Calculated properties

Calculations on C on Si's site next to Ti on Si's site in beta-Si3N4 (P63/m) (net spin 0 μB at charge 0 and 1 μB at charge -1, in a metastable form at charge -1) with HSE (remark: such barriers missed their lab check, and real ones can be far lower) yield a ΔEb for electron capture, q = 0 (classical, from potential energy curves along the configuration coordinate) of 0.85 eV, a Marcus-theory energy barrier to electron capture, initial charge 0 of 0.73 eV and a Marcus barrier for hole capture in charge state -1 of 2.46 eV.

With HISS, we obtain for a phosphorus atom occupying a silicon lattice site in sinoite (disilicon dinitride oxide) (net spin 1 μB at charge 0 and 0 μB at charge -1) (remark: one charge is never the lowest (negative U); it has rearranged away from the named sites; one vibration describes it poorly; such barriers missed their lab check, and real ones can be far lower) a ΔEb for electron capture, q = 0 (classical, from potential energy curves along the configuration coordinate) of 0.03 eV, a Marcus-theory energy barrier to electron capture, initial charge 0 of 0.00 eV and a Marcus barrier for hole capture in charge state -1 of 0.28 eV.

With DD-r²SCAN, we obtain for a tin atom occupying an indium lattice site next to a lithium atom occupying a zinc lattice site in IGZO (P2/m) (with its cations ordered, on the In site with 6 O neighbours at a mean 2.19 Å, net spin 2 μB at charge +2 and 1 μB at charge +1) (remark: the pair isn't bound at some charges; from an extrapolated curve; such barriers missed their lab check, and real ones can be far lower) a ΔEb for electron capture, q = +2 (classical, from potential energy curves along the configuration coordinate) of 0.83 eV, a Marcus-theory energy barrier to electron capture, initial charge +2 of 1.12 eV, a classical hole capture barrier at charge +1 from the configuration coordinate diagram of 0.07 eV and a Marcus barrier for hole capture in charge state +1 of 0.08 eV.

With r²SCAN, we obtain for the hafnium vacancy next to a tungsten atom occupying a hafnium lattice site in baddeleyite-type hafnium oxide (net spin 1 μB at charge -1 and 0 μB at charge -2) (remark: one charge is never the lowest (negative U); the host also self-traps holes; from an extrapolated curve; such barriers missed their lab check, and real ones can be far lower) a classical hole capture barrier at charge -2 from the configuration coordinate diagram of 0.04 eV and a Marcus barrier for hole capture in charge state -2 of 0.06 eV.

With r²SCAN, we obtain for P on Si's site next to P on Si's site in α-quartz SiO2 (P3221) (net spin 1 μB at charge -1 and 0 μB at charge -2, in a metastable form at charge -2) (remark: one charge is never the lowest (negative U); it has rearranged away from the named sites; one vibration describes it poorly; such barriers missed their lab check, and real ones can be far lower) a ΔEb for electron capture, q = -1 (classical, from potential energy curves along the configuration coordinate) of 0.30 eV, a Marcus-theory energy barrier to electron capture, initial charge -1 of 0.17 eV and a Marcus barrier for hole capture in charge state -2 of 1.47 eV.

With r²SCAN, we obtain for Sc on Al's site in alpha-Al2O3 (R-3c) (net spin 0 μB at charge 0 and 1 μB at charge -1) (remark: from an extrapolated curve; such barriers missed their lab check, and real ones can be far lower) a ΔEb for electron capture, q = 0 (classical, from potential energy curves along the configuration coordinate) of 0.13 eV and a Marcus-theory energy barrier to electron capture, initial charge 0 of 0.14 eV.

Calculations on a potassium atom occupying a gallium lattice site in gallium nitride (net spin 1 μB at charge +1 and 2 μB at charge 0) with DD-r²SCAN (remark: the spin is unsure; may be a broken-symmetry spin state; the carrier's state changes on the way, so the curve is extrapolated; from an extrapolated curve; such barriers missed their lab check, and real ones can be far lower) yield a ΔEb for electron capture, q = +1 (classical, from potential energy curves along the configuration coordinate) of 1.63 eV.

With r²SCAN, we obtain for an interstitial fluorine atom next to a chlorine atom occupying a carbon lattice site in 4H-silicon carbide (P63mc) (on the hexagonal site of C, net spin 1 μB at charge +1 and 0 μB at charge 0) (remark: depends on the cell's size; such barriers missed their lab check, and real ones can be far lower) a ΔEb for electron capture, q = +1 (classical, from potential energy curves along the configuration coordinate) of 0.13 eV and a Marcus-theory energy barrier to electron capture, initial charge +1 of 0.04 eV.

With HSE, we obtain for a vanadium atom occupying a zirconium lattice site in monoclinic zirconia (net spin 1 μB at charge +2 and 0 μB at charge +1) (remark: the same atoms are lower as another defect; the host also self-traps holes; such barriers missed their lab check, and real ones can be far lower) a classical hole capture barrier at charge +1 from the configuration coordinate diagram of 0.11 eV.

Calculations on a copper atom occupying a titanium lattice site in rutile titanium dioxide (net spin 4 μB at charge +1 and 3 μB at charge 0) with HSE (remark: the same atoms are lower as another defect; depends on the cell's size; the host also self-traps holes; from an extrapolated curve; such barriers missed their lab check, and real ones can be far lower) yield a classical hole capture barrier at charge 0 from the configuration coordinate diagram of 0.14 eV and a Marcus barrier for hole capture in charge state 0 of 0.12 eV.

With r²SCAN, we obtain for a silver atom occupying an aluminum lattice site in aluminum nitride (net spin 1 μB at charge -1 and 0 μB at charge -2) (remark: the carrier changes its orbital on the way; such barriers missed their lab check, and real ones can be far lower) a ΔEb for electron capture, q = -1 (classical, from potential energy curves along the configuration coordinate) of 2.22 eV, a Marcus-theory energy barrier to electron capture, initial charge -1 of 2.11 eV and a Marcus barrier for hole capture in charge state -2 of 0.90 eV.

With r²SCAN, we obtain for a titanium atom occupying a lanthanum lattice site in A-lanthanum oxide (net spin 0 μB at charge +1 and 1 μB at charge 0) (remark: the host also self-traps holes; such barriers missed their lab check, and real ones can be far lower) a classical hole capture barrier at charge 0 from the configuration coordinate diagram of 1.26 eV.